Computed values

vitreous GeSe$_{2}$, reaction Ge-Se + HBr → Ge-Br + H-Se of one molecule with one Ge-Se bond, one representative site, d(Ge–Se) = 2.36 Å, ∠Ge–Se–Ge = 102°, attacked Ge bound to 4 Se, leaving Se to 2 Ge
functional: PBE0-D3(BJ) on r2SCAN+rVV10 geometries
remark: barely checked against measurements; a learned potential made the glass; probably about 0.2 eV too low, to judge by coupled cluster on molecules
ΔE‡ (relative to the separated gas molecule and glass): 1.02 eV
energy barrier relative to the most stable pre-reaction complex at the bond: 0.56 eV

vitreous Al$_{3}$O$_{3}$N, reaction Al-N + H2 → Al-H + H-N of one molecule with one Al-N bond, one 1.93 Å Al–N bond chosen for a low-energy product, attacked Al bonded to 2 O + 2 N, leaving N bonded to 4 Al, its other bonds at 100°, 107° and 107° to the reacting bond
functional: r2SCAN on r2SCAN+rVV10 geometries
remark: barely checked against measurements; a learned potential made the glass; other bonds change too; probably about 0.2 eV too low, to judge by coupled cluster on molecules; the search is unsure in glasses with a metal
ΔE‡ (relative to the separated gas molecule and glass): 2.51 eV
energy barrier relative to the most stable pre-reaction complex at the bond: 1.10 eV

amorphous SiO$_{2}$ with one OH group per six Si atoms (Si$_{36}$O$_{75}$H$_{6}$ model), reaction Si-O + HBr → Si-Br + H-O of one molecule with one Si-O bond, one representative site, d(Si–O) = 1.59 Å, ∠Si–O–Si = 172°, attacked Si bound to 4 O, leaving O to 2 Si
functional: r2SCAN+rVV10
remark: barely checked against measurements; the glass is a bond-switching model; probably about 0.2 eV too low, to judge by coupled cluster on molecules; the attacked bond doesn't fully break
ΔE‡ (relative to the separated gas molecule and glass): 1.57 eV
energy barrier relative to the most stable pre-reaction complex at the bond: 1.11 eV

β-Si3N4(0001) with 6.0 OH and 6.0 NH per nm², etch step (*N)2(*NH)Si(OH) + HF(g) + NH3(g) → (*N)(*NH)SiF(OH) + *NH + NH3(g) (HF breaking the Si-N back bond (to *N), with NH3 as the proton's relay), 1.50 nm² cell
functional: rev-vdW-DF2//r2SCAN+rVV10
remark: r2SCAN+rVV10 missed its lab check on barriers; a higher saddle may lie on the way; the saddle covers only a later part of the step; the surface is metastable, as it has a lower form
E$_{TS}$ (relative to separated reactants): -0.07 eV

amorphous SiOCN containing 11 atomic percent hydrogen (modeled as Si$_{40}$O$_{40}$N$_{18}$C$_{10}$H$_{14}$), reaction Si-C + H2S → Si-SH + H-C of one molecule with one Si-C bond, on average for 3 bonds taken as representative
functional: rev-vdW-DF2 on r2SCAN+rVV10 geometries
remark: barely checked against measurements; the glass is a bond-switching model; probably about 0.2 eV too low, to judge by coupled cluster on molecules; many such bonds gave no path
ΔE‡ (relative to the separated gas molecule and glass): 2.49 eV
energy barrier relative to the most stable pre-reaction complex at the bond: 2.65 eV

densified vitreous SiO$_{2}$, reaction Si-O + HCl → Si-Cl + H-O of one molecule with one Si-O bond, on average for 3 bonds taken as representative
functional: r2SCAN+rVV10
remark: barely checked against measurements; the glass is a bond-switching model; probably about 0.2 eV too low, to judge by coupled cluster on molecules; at some sites the attacked bond doesn't fully break
ΔE‡ (relative to the separated gas molecule and glass): 2.33 eV
energy barrier relative to the most stable pre-reaction complex at the bond: 1.21 eV

B/P co-doped amorphous silica (3 B and 2 P per 14 Si, Si$_{28}$B$_{6}$P$_{4}$O$_{75}$ supercell), reaction P=O + HCl → P(Cl)-OH of one molecule with one P=O bond, at one representative 1.45 Å bond, attacked P with P–O bond lengths of 1.45, 1.57, 1.57 and 1.58 Å, double-bonded O bound to 1 P
functional: rev-vdW-DF2 on r2SCAN+rVV10 geometries
remark: barely checked against measurements; the glass is a bond-switching model; probably about 0.2 eV too low, to judge by coupled cluster on molecules
ΔE‡ (relative to the separated gas molecule and glass): 0.94 eV
energy barrier relative to the most stable pre-reaction complex at the bond: 1.43 eV

vitreous MgSiO$_{3}$, reaction Si-O + H2 → Si-H + H-O of one molecule with one Si-O bond, at one 1.56 Å bond of the attacked SiO4 unit, selected for low transition-state energy, the leaving O bridging 1 Si and 1 Mg at an angle of 144°
functional: rev-vdW-DF2 on r2SCAN+rVV10 geometries
remark: barely checked against measurements; a learned potential made the glass; probably about 0.2 eV too low, to judge by coupled cluster on molecules; the search is unsure in glasses with a metal; the attacked bond doesn't fully break
ΔE‡ (relative to the separated gas molecule and glass): 1.63 eV

vitreous HfSiO$_{4}$, reaction Hf-O + CH3OH → Hf-OCH3 + H-O of one molecule with one Hf-O bond, one representative bond of length 2.19 Å between the attacked Hf (bound to 7 O) and the departing O (bound to 1 Si and 2 Hf, at 87° and 136° to the bond)
functional: r2SCAN+rVV10
remark: barely checked against measurements; a learned potential made the glass; other bonds change too; probably about 0.2 eV too low, to judge by coupled cluster on molecules; the search is unsure in glasses with a metal; the attacked bond doesn't fully break
ΔE‡ (relative to the separated gas molecule and glass): 1.83 eV

Si$_{52}$N$_{56}$H$_{16}$ supercell representing Si-rich amorphous SiN:H with 13 at% H, reaction Si-Si + NH3 → Si-NH2 + H-Si of one molecule with one Si-Si bond, lowest value found among bonds of this type
functional: r2SCAN on r2SCAN+rVV10 geometries
remark: barely checked against measurements; the glass is a bond-switching model; probably about 0.2 eV too low, to judge by coupled cluster on molecules; a higher saddle may lie on the way
ΔE‡ (relative to the separated gas molecule and glass): 0.72 eV

vitreous Hf$_{2}$Si$_{2}$O$_{5}$N$_{2}$, reaction Hf-N + H2 → Hf-H + H-N of one molecule with one Hf-N bond, for one 2.05 Å bond between the attacked Hf (bound to 4 O, 1 N) and the leaving N (bound to 1 Si, 2 Hf, at 99° and 122° to the bond), selected for a low-energy transition state
functional: PBE0-D3(BJ) on r2SCAN+rVV10 geometries
remark: barely checked against measurements; a learned potential made the glass; probably about 0.2 eV too low, to judge by coupled cluster on molecules; the search is unsure in glasses with a metal; the attacked bond doesn't fully break
ΔE‡ (relative to the separated gas molecule and glass): 0.59 eV
energy barrier relative to the most stable pre-reaction complex at the bond: 0.23 eV

H-free amorphous silicon oxycarbide with 9 at.% C (Si$_{42}$C$_{10}$O$_{64}$ model), reaction Si-O + CH3OH → Si-OCH3 + H-O of one molecule with one Si-O bond, one representative site, d(Si–O) = 1.63 Å, ∠Si–O–Si = 134°, attacked Si bound to 4 O, leaving O to 2 Si
functional: r2SCAN+rVV10
remark: barely checked against measurements; the glass is a bond-switching model; probably about 0.2 eV too low, to judge by coupled cluster on molecules
ΔE‡ (relative to the separated gas molecule and glass): 1.33 eV
energy barrier relative to the most stable pre-reaction complex at the bond: 2.01 eV

hydrogenated amorphous silicon carbonitride (SiCN:H) with 21% H (modelled as Si46N32C26H28), reaction Si-N + HCl → Si-Cl + H-N of one molecule with one Si-N bond, at one 1.79 Å bond picked for a low product, with the attacked Si bonded to 1 H and 3 N, and the leaving N to 3 Si at angles of 89° and 120° to the bond
functional: r2SCAN on r2SCAN+rVV10 geometries
remark: barely checked against measurements; the glass is a bond-switching model; this glass's gap and easiest reactions may be those of defects; probably about 0.2 eV too low, to judge by coupled cluster on molecules; the highest of 2 saddles
ΔE‡ (relative to the separated gas molecule and glass): 1.01 eV
energy barrier relative to the most stable pre-reaction complex at the bond: 1.30 eV

amorphous Si$_{40}$O$_{70}$ (SiOₓ, x = 1.75), reaction Si-O + H2 → Si-H + H-O of one molecule with one Si-O bond, one bond chosen for product stability, 1.63 Å long, coordination 4 O at the attacked Si and 2 Si at the leaving O, angle at that O 139°
functional: r2SCAN on r2SCAN+rVV10 geometries
remark: barely checked against measurements; the glass is a bond-switching model; probably about 0.2 eV too low, to judge by coupled cluster on molecules
ΔE‡ (relative to the separated gas molecule and glass): 2.38 eV
energy barrier relative to the most stable pre-reaction complex at the bond: 2.39 eV

hydroxylated monoclinic HfO2(-111), with 2.3 terminal OH and 2.3 bridging OH per nm², reaction O-H* + MgCp2 → O-Mg(C5H5)* + CpH (first ligand exchange), 1.31 nm² cell
functional: HSE06-D3(BJ)//r2SCAN+rVV10
remark: r2SCAN+rVV10 missed its lab check on barriers; a higher saddle may lie on the way; a lower path may exist; other bonds change too
energy of the transition state with respect to the infinitely separated reactants: -1.15 eV
reverse activation energy relative to the adsorbed products: 1.03 eV

vitreous Al$_{2}$SiO$_{5}$, reaction Si-O + HCl → Si-Cl + H-O of one molecule with one Si-O bond, lowest value found among bonds of this type
functional: r2SCAN on r2SCAN+rVV10 geometries
remark: barely checked against measurements; a learned potential made the glass; probably about 0.2 eV too low, to judge by coupled cluster on molecules; the search is unsure in glasses with a metal; the molecule may have easier ways to react; the attacked bond doesn't fully break; includes a lasting rearrangement of the glass
ΔE‡ (relative to the separated gas molecule and glass): 1.19 eV

organosilicate glass (SiCOH) in porous form (methyl:Si = 2:3, cell formula Si$_{27}$C$_{18}$O$_{45}$H$_{54}$), reaction Si-CH3 + CH3OH → Si-OCH3 + CH4 of one molecule with one Si-CH3 bond, on average for 3 bonds taken as representative
functional: r2SCAN+rVV10
remark: barely checked against measurements; the glass is a bond-switching model; probably about 0.2 eV too low, to judge by coupled cluster on molecules
ΔE‡ (relative to the separated gas molecule and glass): 1.62 eV
energy barrier relative to the most stable pre-reaction complex at the bond: 2.13 eV

vitreous TeO$_{2}$, reaction Te-O + H2O → Te-OH + H-O of one molecule with one Te-O bond, one representative site, d(Te–O) = 2.13 Å, ∠Te–O–Te = 132°, attacked Te bound to 4 O, leaving O to 2 Te
functional: rev-vdW-DF2 on r2SCAN+rVV10 geometries
remark: barely checked against measurements; a learned potential made the glass; probably about 0.2 eV too low, to judge by coupled cluster on molecules
ΔE‡ (relative to the separated gas molecule and glass): 1.22 eV

vitreous GeSe, reaction Ge-Se + H2O → Ge-OH + H-Se of one molecule with one Ge-Se bond, on average for 2 bonds taken as representative
functional: PBE0-D3(BJ) on r2SCAN+rVV10 geometries
remark: barely checked against measurements; a learned potential made the glass; probably about 0.2 eV too low, to judge by coupled cluster on molecules; many such bonds gave no path
ΔE‡ (relative to the separated gas molecule and glass): 1.59 eV

vitreous LaAlO$_{3}$, reaction La-O + H2 → La-H + H-O of one molecule with one La-O bond, at one typical 2.68 Å bond of the attacked LaO6 unit, leaving-group O attached to 1 Al and 3 La, its other bonds at 92°, 100° and 141° to this one
functional: PBE0-D3(BJ) on r2SCAN+rVV10 geometries
remark: barely checked against measurements; a learned potential made the glass; other bonds change too; probably about 0.2 eV too low, to judge by coupled cluster on molecules; the search is unsure in glasses with a metal; the attacked bond doesn't fully break
ΔE‡ (relative to the separated gas molecule and glass): 1.80 eV
energy barrier relative to the most stable pre-reaction complex at the bond: 0.95 eV

vitreous CaMgSi$_{2}$O$_{6}$, reaction Ca-O + H2 → Ca-H + H-O of one molecule with one Ca-O bond, bond length 2.36 Å (representative site), attacked Ca bonded to 6 O, leaving O bonded to 1 Si, 1 Mg and 1 Ca, angles to the bond 104° and 129°
functional: PBE0-D3(BJ) on r2SCAN+rVV10 geometries
remark: barely checked against measurements; a learned potential made the glass; probably about 0.2 eV too low, to judge by coupled cluster on molecules; the search is unsure in glasses with a metal; the attacked bond doesn't fully break
ΔE‡ (relative to the separated gas molecule and glass): 2.46 eV
energy barrier relative to the most stable pre-reaction complex at the bond: 2.52 eV

vitreous Nb$_{2}$O$_{5}$, reaction Nb-O + CH3OH → Nb-OCH3 + H-O of one molecule with one Nb-O bond, on average for 3 bonds taken as representative
functional: r2SCAN+rVV10
remark: barely checked against measurements; a learned potential made the glass; probably about 0.2 eV too low, to judge by coupled cluster on molecules; the search is unsure in glasses with a metal; at some sites the attacked bond doesn't fully break; the search may have missed a lower form; at some sites it includes a lasting rearrangement of the glass
ΔE‡ (relative to the separated gas molecule and glass): 0.99 eV

vitreous Zn$_{2}$SiO$_{4}$, reaction Zn-O + H2 → Zn-H + H-O of one molecule with one Zn-O bond, at one typical 2.07 Å bond of the attacked ZnO5 unit, leaving-group O attached to 1 Si and 3 Zn, its other bonds at 96°, 117° and 121° to this one
functional: rev-vdW-DF2 on r2SCAN+rVV10 geometries
remark: barely checked against measurements; a learned potential made the glass; probably about 0.2 eV too low, to judge by coupled cluster on molecules; the search is unsure in glasses with a metal; reducing the cations instead may be far more favourable; a higher saddle may lie on the way
ΔE‡ (relative to the separated gas molecule and glass): 1.98 eV
energy barrier relative to the most stable pre-reaction complex at the bond: 1.10 eV

hydroxylated monoclinic ZrO2(-111), with 2.3 terminal OH, 2.3 bridging OH and 2.3 H2O per nm², reaction O-H* + AlMe2(OiPr) → O-AlMe(OiPr)* + CH4 (first ligand exchange), 1.33 nm² cell
functional: RPBE//r2SCAN+rVV10
remark: r2SCAN+rVV10 missed its lab check on barriers
TS energy vs. separated reactants: 0.20 eV
reverse activation energy from the adsorbed products: 2.47 eV

amorphous GeS2, reaction S-S + HBr → S-Br + H-S of one molecule with one S-S bond, mean over 3 typical bonds
functional: r2SCAN on r2SCAN+rVV10 geometries
remark: barely checked against measurements; a learned potential made the glass; probably about 0.2 eV too low, to judge by coupled cluster on molecules; many such bonds gave no path; at some sites a higher saddle may lie on the way
ΔE‡ (relative to the separated gas molecule and glass): 1.53 eV
energy barrier relative to the most stable pre-reaction complex at the bond: 1.59 eV

amorphous SiBCN with 8% H (modelled as Si28B24N54C8H10), reaction B-C + CH3OH → B-OCH3 + H-C of one molecule with one B-C bond, at one 1.65 Å bond picked for a low transition state, with the attacked B bonded to 2 N and 1 C, and the leaving C to 3 B and 1 Si at angles of 103°, 113° and 117° to the bond
functional: PBE0-D3(BJ) on r2SCAN+rVV10 geometries
remark: barely checked against measurements; the glass is a bond-switching model; this glass's gap and easiest reactions may be those of defects; probably about 0.2 eV too low, to judge by coupled cluster on molecules
ΔE‡ (relative to the separated gas molecule and glass): 0.75 eV
energy barrier relative to the most stable pre-reaction complex at the bond: 1.50 eV

borosilicate glass with four B to 15 Si (modelled as Si30B8O72), reaction Si-O + HCl → Si-Cl + H-O of one molecule with one Si-O bond, at one 1.63 Å bond picked for a low product, with the attacked Si bonded to 4 O, and the leaving O to 1 B and 1 Si at an angle of 137° to the bond
functional: PBE0-D3(BJ) on r2SCAN+rVV10 geometries
remark: barely checked against measurements; the glass is a bond-switching model; probably about 0.2 eV too low, to judge by coupled cluster on molecules
ΔE‡ (relative to the separated gas molecule and glass): 1.20 eV
energy barrier relative to the most stable pre-reaction complex at the bond: 0.52 eV

organosilicate glass (SiCOH) with CH3/Si = 1 (Si$_{22}$C$_{22}$O$_{33}$H$_{66}$ model), reaction Si-CH3 + HBr → Si-Br + CH4 of one molecule with one Si-CH3 bond, on average for 3 bonds taken as representative
functional: r2SCAN on r2SCAN+rVV10 geometries
remark: barely checked against measurements; the glass is a bond-switching model; probably about 0.2 eV too low, to judge by coupled cluster on molecules
ΔE‡ (relative to the separated gas molecule and glass): 1.80 eV
energy barrier relative to the most stable pre-reaction complex at the bond: 1.77 eV

vitreous Si$_{4}$O$_{5}$N$_{2}$, reaction Si-N + HBr → Si-Br + H-N of one molecule with one Si-N bond, one typical 1.73 Å Si–N bond, bonded neighbours: 2 O and 2 N for the target Si, 3 Si for the outgoing N, whose back-bonds lie at 123° and 125° to the bond
functional: r2SCAN on r2SCAN+rVV10 geometries
remark: barely checked against measurements; a learned potential made the glass; probably about 0.2 eV too low, to judge by coupled cluster on molecules; the attacked bond doesn't fully break
ΔE‡ (relative to the separated gas molecule and glass): 1.84 eV
energy barrier relative to the most stable pre-reaction complex at the bond: 0.58 eV

vitreous HfAl$_{2}$O$_{5}$, reaction Al-O + H2 → Al-H + H-O of one molecule with one Al-O bond, one representative 1.79 Å bond forming angles of 107°, 109° and 110° at O, with 4 O ligands on the attacked Al and 2 Al and 2 Hf on the leaving O
functional: rev-vdW-DF2 on r2SCAN+rVV10 geometries
remark: barely checked against measurements; a learned potential made the glass; other bonds change too; probably about 0.2 eV too low, to judge by coupled cluster on molecules; the search is unsure in glasses with a metal; the attacked bond doesn't fully break
ΔE‡ (relative to the separated gas molecule and glass): 2.69 eV
energy barrier relative to the most stable pre-reaction complex at the bond: 1.02 eV

hydrogenated amorphous carbon (a-C:H) with 36% H (modelled as C96H54), reaction C=C + HBr → C(Br)-CH of one molecule with one C=C bond, at one 1.37 Å bond picked for a low product, with the attacked C bonded to 1 H and 2 C, and the double bond's other C to 3 C at angles of 108° and 127° to the bond
functional: PBE0-D3(BJ) on r2SCAN+rVV10 geometries
remark: barely checked against measurements; the glass is a bond-switching model; probably about 0.2 eV too low, to judge by coupled cluster on molecules; the highest of 2 saddles
ΔE‡ (relative to the separated gas molecule and glass): 1.32 eV

vitreous Si$_{2}$N$_{2}$O, reaction Si-O + CH3OH → Si-OCH3 + H-O of one molecule with one Si-O bond, on average for 3 bonds taken as representative
functional: PBE0-D3(BJ) on r2SCAN+rVV10 geometries
remark: barely checked against measurements; a learned potential made the glass; probably about 0.2 eV too low, to judge by coupled cluster on molecules; at some sites the attacked bond doesn't fully break; at some sites a higher saddle may lie on the way
ΔE‡ (relative to the separated gas molecule and glass): 3.28 eV